First-principles data

Calculations on Si replacing Te in zinc telluride (space group #216) with DD-RSH-CAM yield a minimum Si–Zn interatomic distance in charge state +1 of 2.42 Å and a magnitude of the Si displacement from its lattice site for defect charge +1 of 0.20 Å.